Computed values

PBE+D3(BJ) gives a 2D sheet of TaHfS2Te2 in P2/m (2L) a mean distance to the nearest neighbour of 2.600 Å, a height between the outermost atoms of 10.33 Å and a mean spacing of the layers of 6.412 Å. DFT-PBEsol gives RuSrBaO4(100) surface in I4mm (slab thickness = 5.8 Å) a mean distance to the nearest neighbour of 2.166 Å, a distance between the film's outermost nuclei of 4.235 Å and a shortest distance between two atoms of 1.944 Å.